DFT results

monoclinic Cs2SrPb2Se4 (C2/m, No. 12) was studied in SevenNet-l3i5 (machine-learned potential), where its V/N equals 38.9 Å³/atom.
Within HSE06, MgZn4SeS2Te2 (Cm) is found to have a V/N of 24.6 Å³/atom.
tetragonal In2BiP (P-4m2, No. 115) was studied in r2SCAN, where its V/N equals 31.6 Å³/atom.
AgGa3As2Se2 (P-4m2) (+1.2% biaxial strain in the (110) plane) was studied in r2SCAN, where its V/N equals 24.1 Å³/atom.